Calculated properties

Crystal, Space group, System, Method, r2SCAN-calculated energy of nondissociative adsorption of H2S [eV]
NiPb, P4/nmm, (001) surface, r2SCAN, -0.12